Computed values

crystal  space group  theory  remark  result
hexagonal LiZnSb  P63mc  r²SCAN+rVV10  -  formation energy per atom -0.44 eV/atom
Mn2VS4  Cm  r²SCAN+rVV10  the magnetic order is undecided  maximum magnetic moment on an individual atom 3.97 Bohr magnetons; magnetic polarization J 0.00 T; absolute value of the spin polarization at E$_F$ 0.00 %
Ge$_2$N  Cc  r2SCAN meta-GGA  -  calculated density 5.02 g/cc; formation energy with respect to competing phases 83 meV/atom; crystal binding energy relative to isolated atoms 4.19 eV/atom
Ti$_3$MoN$_5$  C2/m  r2SCAN meta-GGA  the magnetic order is undecided  magnetic moment 0.02 μB/atom
GaCrGeS$_5$  Pmn2$_1$  r²SCAN+rVV10  -  magnetic moment 0.00 μB/atom
La2TiAu4O2  I4/mmm  r2SCAN meta-GGA  -  formation energy with respect to competing phases 73 meV/atom
HfZrSnO6  P-1  r²SCAN+rVV10  -  volume per atom 11.7 Å³/atom
FeOs  P4/nmm  r²SCAN with spin-orbit coupling in second variation  -  orbital magnetic moment of the most magnetic atom (r2SCAN) 0.090 Bohr magnetons